* (001)-oriented GdFeO3-type monostrontium ruthenate surface, 5.5 Å film: r2SCAN workfunction 4.35 eV; vs measured: SrRuO3 (perovskite, Pnma): work function = 5.2 eV
* (001)-oriented IrCoGeSi surface [P2_1, No. 4], 14.1 Å film: PBEsol theoretical Eg 0.00 eV
* PbTiCl3I3 [P3, No. 143]: LDA V/N 32.0 Å^3/atom
* (110)-oriented chalcopyrite copper aluminum selenide surface, 4.0 Å film: RPBE CBM depth below vacuum 3.01 eV
* (010)-oriented HfIn surface [Pnma, No. 62], 8.2 Å film: PET-OMat-S (machine-learned potential) γ_surf 1.22 J/m^2
* In3GaO6 [R3]: PBEsol V/N 11.9 Å^3/atom
* (001)-oriented rock-salt hafnium(III) nitride surface [Fm-3m, No. 225], 4.5 Å film: PBEsol γ_surf 1.77 J/m^2
* PrAg2Si2 [I4/mmm, No. 139]: PBEsol mean density of states in a window of roughly ±0.2 eV centred on EF 2.836 states/eV per atom, spin polarization near the Fermi level 90.27 %, largest atomic spin magnetic moment 2.067 Bohr magnetons
* Si3C [R3m, No. 160]: PBE length of lattice vector a 3.407 Å, c lattice constant 17.71 Å, mass per unit volume 2.694 g cm⁻³, average distance from each atom to its closest neighbor 2.031 Å, closest atom–atom distance 1.919 Å
* vanadium(IV) oxide, (100)-oriented slab, about 9 Å thick, with S for the outermost O: PBE+U mean density of states in a window of roughly ±0.2 eV centred on EF 0.208 states/eV per atom, spin polarization near the Fermi level 53.95 %, largest atomic spin magnetic moment 1.473 Bohr magnetons
* MoSi3C4 [P3m1, No. 156], neutral carbon-site vacancy (V_C) (site 3 of 4), 32-atom cell, from the pure elements: PBE (remark: doubtful: it includes the strain energy of another functional's geometry) formation enthalpy 0.68 eV
* BiSbSe2Te [R-3m]: PBEsol+D3 hole effective mass (harmonic mean over directions) 0.126 mₑ